Ti<sub>4</sub>AgAl<sub>5</sub> (P4/mmm) by GGA-PBEsol → formation energy -0.36 eV/atom
Sr<sub>3</sub>Y<sub>2</sub>O<sub>6</sub> (I4/mmm) by rVV10 (remark: doubtful: it includes the strain energy of another functional's geometry) → formation energy -3.19 eV/atom